1. zinc-blende carborundum, Ni_i, uncharged defects, concentration 1×10^20 cm^-3: HSE06 (partly with r2SCAN force constants) + T-matrix and Boltzmann transport (remark: the same calculation in r2SCAN missed its lab check; may not be converged in the phonon mesh) phonon thermal conductivity at 300 K including only the defect's force-constant perturbation and not its mass 374 W m-1 K-1